Calculated properties

Crystal; Case; Functional; Remark; Quadrupole coupling C_Q of ⁷¹Ga [MHz]; Field-gradient asymmetry η
amorphous InGaZnO4 (cooled at 3 K/ps); "Ga atom (bonded to 5 O; 3.53 Å from the defect) at an O vacancy holding one H (charge -1; as H on metal; the missing O was bonded to 1 Ga and 3 Zn; nearest metals Zn at 2.0 Å, Ga at 2.0 Å, In at 2.1 Å, Zn at 2.8 Å and Ga at 2.9 Å)"; r²SCAN; "such values missed their lab check; a learned potential made the glass; metals trap two of the electrons, and in HSE06 such forms are almost never as stable as charge +1"; -19.9; 0.33